When electrons in YPdAs (Pnma) is calculated with r2SCAN + spin-orbit coupling (remark: The undoped crystal's own electrons and holes change the coefficient by 10 μV/K or more up to 10¹⁹ per cm³ at 300 K, up to 10²⁰ at 600 K and up to 10²⁰ at 900 K, and the second set's often at heavier doping and lower temperature too. Those values hang on the gap, and on giving electrons and holes the same relaxation time. r2SCAN can close a real gap. HSE06 gives these bands a gap of 0.02 eV), the Seebeck coefficient S at T = 900 K and doping concentration 1e+18 cm⁻³ is -20 μV/K, the Seebeck coefficient S at T = 900 K and doping concentration 1e+19 cm⁻³ is -26 μV/K, the Seebeck coefficient S at T = 900 K and doping concentration 1e+20 cm⁻³ is -82 μV/K and the Seebeck coefficient S at T = 900 K and doping concentration 1e+21 cm⁻³ is -119 μV/K.
When kanonaite (MnAlSiO5) is calculated with r2SCAN+U, the square root of the per-axis mean-square displacement (MSD) of Mn at 0 K is 0.038 Å, the square root of the per-axis mean-square displacement (MSD) of Al at 0 K is 0.042 Å, the square root of the per-axis mean-square displacement (MSD) of Si at 0 K is 0.039 Å and the square root of the per-axis mean-square displacement (MSD) of O at 0 K is 0.053 Å.